Simulation summary

compound  symmetry  method  result
monoclinic MnSe2O5  C2/c  r2SCAN+U  average partial charge on manganese by Bader partitioning 1.62 e; average partial charge on selenium by Bader partitioning 2.08 e; average partial charge on oxygen by Bader partitioning -1.16 e
orthorhombic potassium tetrafluoroberyllate  Pnma  DFT-r2SCAN  average partial charge on potassium by Bader partitioning 0.90 e; average partial charge on beryllium by Bader partitioning 1.78 e; average partial charge on fluorine by Bader partitioning -0.89 e
orthorhombic LaIrGa  Pnma  DFT-r2SCAN  average partial charge on lanthanum by Bader partitioning 1.43 e; average partial charge on iridium by Bader partitioning -1.58 e; average partial charge on gallium by Bader partitioning 0.16 e
orthorhombic La7Ru2Ga2  Imm2  DFT-r2SCAN  average partial charge on lanthanum by Bader partitioning 1.02 e; average partial charge on ruthenium by Bader partitioning -1.84 e; average partial charge on gallium by Bader partitioning -1.75 e
trigonal YPdPt2Ge2  P-3m1  DFT-r2SCAN  average partial charge on yttrium by Bader partitioning 1.88 e; average partial charge on palladium by Bader partitioning -0.15 e; average partial charge on platinum by Bader partitioning -1.19 e; average partial charge on germanium by Bader partitioning 0.33 e
tetragonal LaIr2SnSb  P4/nmm  DFT-r2SCAN  average partial charge on lanthanum by Bader partitioning 1.64 e; average partial charge on iridium by Bader partitioning -1.25 e; average partial charge on tin by Bader partitioning 0.47 e; average partial charge on antimony by Bader partitioning 0.38 e
monoclinic Pd4Au2Bi3  C2/m  DFT-r2SCAN  average partial charge on palladium by Bader partitioning -0.25 e; average partial charge on gold by Bader partitioning -0.37 e; average partial charge on bismuth by Bader partitioning 0.58 e
tetragonal Co5Pt4  I4/mmm  DFT-r2SCAN  average partial charge on cobalt by Bader partitioning 0.43 e; average partial charge on platinum by Bader partitioning -0.53 e